r2SCAN gives the a-Ta0.8Hf0.2O2.4–gallium nitride interface (remark: a learned potential made the glass) a gate insulator density ρ_ins of 7.21 g/cm³ and an ion-clamped dielectric constant of the insulator of 3.86.
r2SCAN gives the a-Ti0.8Si0.2O2–4H-SiC interface (remark: a learned potential made the glass) a gate insulator density ρ_ins of 2.97 g/cm³ and an ion-clamped dielectric constant of the insulator of 3.90.
r2SCAN gives the a-Al0.6Si0.4O0.38N0.88–gallium nitride interface (remark: a learned potential made the glass) a gate insulator density ρ_ins of 2.81 g/cm³ and an ion-clamped dielectric constant of the insulator of 3.53.
r2SCAN predicts that the a-Ga0.7Si0.3O1.65–4H-SiC interface (remark: a learned potential made the glass) has a gate insulator density ρ_ins of 3.77 g/cm³ and an ion-clamped dielectric constant of the insulator of 2.77.
r2SCAN gives the a-AlLaO3–4H-SiC interface (remark: a learned potential made the glass) a gate insulator density ρ_ins of 4.78 g/cm³ and an ion-clamped dielectric constant of the insulator of 3.42.
r2SCAN gives the a-Si0.7Sc0.3O1.13N0.48–gallium nitride interface (remark: a learned potential made the glass) a gate insulator density ρ_ins of 2.82 g/cm³ and an ion-clamped dielectric constant of the insulator of 3.20.
r2SCAN gives the a-Tm0.9Ti0.1O1.55–gallium nitride interface (remark: a learned potential made the glass) a gate insulator density ρ_ins of 8.65 g/cm³ and an ion-clamped dielectric constant of the insulator of 3.91.
r2SCAN gives amorphous Sc0.9Sr0.1O1.24N0.14 on GaN (remark: a learned potential made the glass) a gate insulator density ρ_ins of 3.62 g/cm³ and an ion-clamped dielectric constant of the insulator of 4.19.
r2SCAN predicts that the a-Ti0.7Sr0.3O1.7–4H-SiC interface (remark: a learned potential made the glass) has a gate insulator density ρ_ins of 3.71 g/cm³ and an ion-clamped dielectric constant of the insulator of 3.97.
r2SCAN gives the a-B2Si2O7–gallium nitride interface (remark: a learned potential made the glass) a gate insulator density ρ_ins of 1.89 g/cm³ and an ion-clamped dielectric constant of the insulator of 2.02.
r2SCAN gives the a-Nb2Zr2O9–4H-SiC interface (remark: a learned potential made the glass) a gate insulator density ρ_ins of 4.16 g/cm³ and an ion-clamped dielectric constant of the insulator of 3.97.
r2SCAN gives the a-Mg0.8Nd0.2O1.1–4H-SiC interface (remark: a learned potential made the glass) a gate insulator density ρ_ins of 4.10 g/cm³ and an ion-clamped dielectric constant of the insulator of 3.27.
r2SCAN gives the a-Al0.7Sn0.3O1.65–gallium nitride interface (remark: a learned potential made the glass) a gate insulator density ρ_ins of 4.14 g/cm³ and an ion-clamped dielectric constant of the insulator of 3.10.
r2SCAN predicts that the a-Tb0.9Hf0.1O1.55–gallium nitride interface (remark: a learned potential made the glass) has a gate insulator density ρ_ins of 8.01 g/cm³ and an ion-clamped dielectric constant of the insulator of 3.88.
r2SCAN gives the a-Si0.8Lu0.2O1.9–gallium nitride interface (remark: a learned potential made the glass) a gate insulator density ρ_ins of 3.37 g/cm³ and an ion-clamped dielectric constant of the insulator of 2.35.
r2SCAN gives the a-Al0.8Mg0.2O1.4–gallium nitride interface (remark: a learned potential made the glass) a gate insulator density ρ_ins of 2.87 g/cm³ and an ion-clamped dielectric constant of the insulator of 2.65.